Simulation summary

At the r2SCAN level, neutral Va_{Ta} (site 3 of 3) in TiTa3Nb2C3 in Cm (27-atom cell, from the pure elements) shows a formation enthalpy of 5.08 eV.